1. bare Ir(111), C atom (bonded to 3 H and N; one of 4 alike) of intact adsorbed Zr(NEtMe)4, coverage 0.63 per nm²: r2SCAN ΔSCF on r2SCAN+rVV10 geometries (remark: its lab check passed, but had no case like this) C 1s BE (vs. E_F, one-point calibration to experiment) 284.54 eV
2. Mo(110)/w-Al₀.₆₇Sc₀.₃₃N(0001)/Mo(110) capacitor in short circuit, 8 cation planes thick, ordered alloy with zigzag chains of the rarer cation, bcc Mo strained to fit the film, abrupt single-domain model, with 1/3 N added for each outermost cation at its top interface, polarized away from the top interface, planes counted from the interface that the polarization points away from: r2SCAN+rVV10 (remark: not checked against measurements; an electrode reconstructed) average cation Bader charge in cation layer 1 2.19 e, average cation Bader charge in cation layer 2 2.23 e, average cation Bader charge in cation layer 3 2.23 e, average cation Bader charge in cation layer 4 2.23 e, average cation Bader charge in cation layer 5 2.23 e, average cation Bader charge in cation layer 6 2.23 e
3. amorphous InGaZnO_x (In/Ga/Zn molar ratio 2/1/2), O atom (bonded to 2 In and 2 Zn; 2.75 Å from the defect) at an O vacancy (charge +2; the missing O was bonded to 2 In, 1 Ga and 1 Zn; nearest metals Ga at 1.6 Å, Zn at 1.9 Å, In at 2.5 Å, In at 2.7 Å and In at 3.3 Å): DFT (r2SCAN) (remark: not checked against measurements; a learned potential made the glass; includes a lasting rearrangement of the glass; without the cell's charged background, about 0.2 eV higher per unit of positive charge; with the core hole its sign may differ) O 1s binding energy shift in the initial-state approximation, relative to the O mean in the pristine film 0.19 eV, initial-state contribution to the O 1s binding energy shift, referenced to the same atom with no defect present 0.24 eV
4. P-4m2 phase of Si₃Ge with indium substituted for 3.12% of its germanium atoms (3.8×10²⁰ dopants per cm³), ordered alloy phase, periodic dopants in the neutral charge state, undoped r2SCAN lattice vectors, spin-orbit effects omitted: HSE06 on r2SCAN geometries (remark: this method missed its lab check) m*_h,opt 0.353 m_e, unscreened plasma energy ħω_p 1.21 eV
5. amorphous Ga-Zn oxide (Ga:Zn = 5:1), O atom (bonded to 2 Ga and 1 Zn at 1.81 to 2.02 Å), defect-free, quenched sample 8: HSE06 on r2SCAN geometries (remark: such values missed their lab check; a learned potential made the glass) ¹⁷O quadrupole coupling constant (C_Q) 5.61 MHz
6. amorphous InGaZnO_x (In/Ga/Zn molar ratio 5/1/6), In atom (with a share of the trapped electrons; neighbours O at 2.15, 2.18, 2.20, 2.27 and 2.31 Å; nearest metal Zn at 2.62 Å; 2.53 Å from the defect) at interstitial H (charge -1; as a hydroxyl; nearest metals Ga at 2.4 Å, In at 2.5 Å, Ga at 2.5 Å, Zn at 2.6 Å and Zn at 2.6 Å): HSE06 on r2SCAN geometries (remark: such values missed their lab check, which had only other elements; a learned potential made the glass; it may ionize in a larger cell; metals trap two of the electrons, and in HSE06 such forms are almost never as stable as charge +1; includes a lasting rearrangement of the glass) ¹¹⁵In C_Q -176 MHz, quadrupole asymmetry parameter η 0.44
7. amorphous InGaZnO_x (In/Ga/Zn molar ratio 1/3/6), O atom (bonded to 4 Zn; 2.64 Å from the defect) at interstitial H (charge -1; as H on metal; nearest metals Zn at 1.7 Å, Ga at 1.7 Å, Zn at 2.5 Å, Zn at 2.9 Å and Zn at 3.1 Å): DFT (r2SCAN) (remark: such values missed their lab check; a learned potential made the glass; usually not the lowest form at this charge) ¹⁷O quadrupole coupling constant (C_Q) 1.22 MHz, quadrupole asymmetry parameter η 0.76
8. Al(CH₃)₃ on Al/Sc-terminated Al₃Sc(111) with 5.2 preadsorbed I atoms/nm², 1.16 nm² of surface per periodic cell: rev-vdW-DF2 adsorbate net charge from Bader charge analysis -0.07 e, change in work function due to adsorption 0.10 eV, highest unscaled harmonic adsorbate frequency ω_max 3013 cm^-1